Calculated properties

Within DD-r2SCAN, Re on the Hf site in monoclinic hafnium oxide in P21/c, no. 14 (μ_tot(q = 0) = 3 μB, μ_tot(q = -1) = 2 μB) (remark: the host also self-traps holes; such values missed their lab check) is found to have an E_em for hole capture at q = -1 (vertical, if radiative) of 4.27 eV and a vertical photoionization energy for hole emission from charge state 0 of 6.01 eV.